Y5Sn3 (P63/mcm) | r2SCAN | bulk modulus: 66 GPa
Ba5(BO3)3F (Pnma) | r2SCAN | bulk modulus: 57 GPa
CaSn3S4 (Cm) | r²SCAN+rVV10 | bulk modulus: 38 GPa
La3AsS3 (P213) | r2SCAN | bulk modulus: 73 GPa